Calculated properties

| Crystal | Space group | Case | Method | Remark | Result |
|---|---|---|---|---|---|
| amorphous mixed oxide of indium, gallium and zinc in the atomic proportions 10:1:1 | - | O atom (bonded to 3 In and 1 Zn; 2.53 Å from the defect) at interstitial H (charge -1; as H on metal; nearest metals In at 1.9 Å, In at 2.0 Å, Zn at 2.5 Å, In at 3.0 Å and In at 3.6 Å) | DFT (r2SCAN) | such values missed their lab check; a learned potential made the glass; usually not the lowest form at this charge; the sign means little, as η is near 1 | C_Q (e²qQ/h) of ¹⁷O 2.43 MHz; quadrupolar asymmetry 0.96 |
| N1 Nb1 | P-6m2 | nickel diffusing by the vacancy mechanism, on Nb's site, paired with a vacancy of Nb | PBEsol on r2SCAN geometries | not checked against measurements; activation energies built on it missed their lab check | migration energy in the (001) plane 2.75 eV; Em (3D), upper bound 3.56 eV; energy of the highest solute–vacancy exchange transition state above the lowest-energy solute–vacancy pair 1.49 eV |
| Cu | Fm-3m | randomly distributed W_Cu substitutional defects, 12.0 per 100 lattice sites, atoms at rest, averaged over directions | LDA + Kubo-Greenwood on PBEsol geometries | - | residual electrical resistivity 135 uOhm cm; ratio of residual resistivity ρ0 to defect content 11 μΩ cm per % of sites |
| C on N's site with added H near the interface of pseudomorphic Al0.25Ga0.75N on GaN(0001) | - | 4.2 Å into the GaN from interface 1, the Ga face, (0001), of GaN against Al0.25Ga0.75N | DFT (r2SCAN) | one site in one model; not checked against measurements | EB for H relative to H_i 5.3 Å into GaN (EF at GaN VBM, EB > 0 bound) 0.76 eV; binding energy (positive if bound) relative to interstitial H 5.3 Å into the GaN, Fermi level at mid-gap of GaN 1.18 eV; Eb (positive = bound) vs. H_i at 5.3 Å depth in GaN, EF = E_CBM of GaN 0.97 eV |
| amorphous Ga-Zn oxide (Ga:Zn = 1:5) | - | H atom (neighbours Zn at 1.61 Å (which has 3 O), Zn at 1.67 Å (3 O); nearest O at 2.75 and 2.76 Å) at interstitial H (charge -1; as H on metal; nearest metals Zn at 1.6 Å, Zn at 1.7 Å, Ga at 3.3 Å, Zn at 3.4 Å and Zn at 3.5 Å) | DFT (r2SCAN) | such values missed their lab check, which had only other elements; a learned potential made the glass; usually not the lowest form at this charge; includes a lasting rearrangement of the glass | nuclear quadrupole coupling constant C_Q of ²H 0.068 MHz; quadrupolar asymmetry 0.50 |
| a-InGaO (In:Ga = 3:1) | - | O atom (neighbours Ga at 1.82 Å (which has 5 O), Ga at 1.96 Å (6 O), In at 2.13 Å (6 O), In at 2.38 Å (6 O)), defect-free, quenched sample 8, 1 eV broadening, energy scale calibrated to ZnO's measured peak | r2SCAN with a full core hole | such values missed their lab check; a learned potential made the glass | leading-edge position of the O K-edge XAS at σ_abs = 0.25 Mb 532.68 eV; centroid energy of the O K-edge absorption spectrum between 528 and 548 eV 538.85 eV; position of the 1st of 3 absorption peaks at the O K edge 534.6 eV; O K-edge photoabsorption peak location (no. 2 of 3) 537.4 eV; O K-edge XANES peak position (peak 3 of 3) 541.3 eV |
| a shorted capacitor of tetragonal (P4mm) BaTiO3 (001) on SrO-ended SrRuO3(001) and under Au(001) | - | 17 cation planes thick, ending in TiO2, cubic perovskite SrRuO3 and fcc Au strained to fit the film, abrupt single-domain model, polarized away from the top interface, reached by spontaneous reversal from the opposite polarity, planes counted from the interface that the polarization points away from | r2SCAN+rVV10 | not checked against measurements | out-of-plane polar cation–anion displacement δz in cation plane 13 0.14 Å; out-of-plane polar cation–anion displacement δz in cation plane 14 0.12 Å; out-of-plane polar cation–anion displacement δz in cation plane 15 0.14 Å; out-of-plane polar cation–anion displacement δz in cation plane 16 0.13 Å; out-of-plane polar cation–anion displacement δz in cation plane 17 0.10 Å |
| reaction Ir(MeCp)(cod)* → Ir(cod)* + (MeCp)* on Ir(211) precovered with 7.7 NH per nm² | - | 1.82 nm² cell, cod: 1,5-cyclooctadiene | RPBE//rev-vdW-DF2 | it binds differently on the clean surface | ΔEa,app (covered − clean), with gas-phase reference states 4.91 eV |
| amorphous Ga₂O₃ (a-Ga₂O₃) | - | H atom (of a hydroxyl; nearest O at 0.979 and 1.84 Å; its O has Ga at 1.88 Å (which has 4 O), Ga at 1.93 Å (5 O)) at an O vacancy holding two H (charge +2; as one H on metal and a hydroxyl; the missing O was bonded to 3 Ga; nearest metals Ga at 1.9 Å, Ga at 2.3 Å, Ga at 2.5 Å, Ga at 2.7 Å and Ga at 2.9 Å) | HSE06 on r2SCAN geometries | such values missed their lab check, which had only other elements; a learned potential made the glass | nuclear quadrupole coupling constant C_Q of ²H 0.249 MHz; quadrupolar asymmetry 0.10 |
| gaseous SnMe2(OMe) | - | name: methoxodimethyltin | G0W0@ωB97X-D3(BJ)//ωB97X-D3(BJ) | not checked against measurements | IE of occupied level 7, numbered from the top with degenerate levels merged 10.8 eV; IE of occupied level 8, numbered from the top with degenerate levels merged 13.0 eV; IE of occupied level 9, numbered from the top with degenerate levels merged 13.4 eV; IE of occupied level 10, numbered from the top with degenerate levels merged 14.1 eV; IE of occupied level 11, numbered from the top with degenerate levels merged 14.4 eV; IE of occupied level 12, numbered from the top with degenerate levels merged 14.8 eV |
| wurtzite CdS | P63mc | Ir on Cd's site | hybrid DFT (HSE06) | spin-orbit coupling matters here, and is left out; less sure for a partly filled d or f shell | ε(2+/+) − Ev 0.42 eV; Ec − ε(2+/+) 1.81 eV; ε(+/0) − Ev 0.97 eV; Ec − ε(+/0) 1.25 eV |
| corundum (Al₂O₃) | - | C_Al–Ca_Al center, in its lowest form at each charge | DD-r2SCAN | not checked against measurements | ε(-/2-) − Ev 6.69 eV; ∂(ε(-1/-2) − E_VBM)/∂P 15 meV/GPa; d[EC − ε(-1/-2)]/dP 35 meV/GPa |
| the reaction Hf(NH)Br3* → HfNBr3* + H* on Hf/N-terminated HfN(100) | - | - | RPBE//rev-vdW-DF2 | - | activation energy (Ea) relative to the adsorbed reactant state 1.85 eV |
| hydroxylated monoclinic ZrO₂(-111) surface (4.5 bridging OH/nm²) | - | C atom (bonded to H, O and C, and to O of the surface) of intact adsorbed MeCHO, coverage 0.75 per nm² | PBEsol ΔSCF on r2SCAN+rVV10 geometries | its lab check passed, but had no case like this; a bond of the surface opens | C 1s binding energy (referenced to the vacuum level of the adsorbate-free surface, calibrated to one measured line) 292.44 eV |
| alpha-quartz SiO₂ | P3₂21 | Al_Si–Ge_Si center, net spin 2 μB at charge +1 and 1 μB at charge 0, in a metastable form at charge +1 | DD-r2SCAN | the pair isn't bound at some charges; from an extrapolated curve; such barriers missed their lab check, and real ones can be far lower | classical hole capture barrier at charge 0 from the configuration coordinate diagram 0.02 eV |
| a single Au adatom at a B step (with a triangular microfacet) of Hf(0001) | - | - | transition-state theory on PBEsol | the same calculation in r2SCAN+rVV10 missed its lab check on barriers | rate constant k(25 °C) per path for descent of the step by hopping 1.1 s⁻¹; rate constant k(100 °C) per path for descent of the step by hopping 300 s⁻¹; rate constant k(250 °C) per path for descent of the step by hopping 190000 s⁻¹; rate constant k(400 °C) per path for descent of the step by hopping 6.6e+06 s⁻¹ |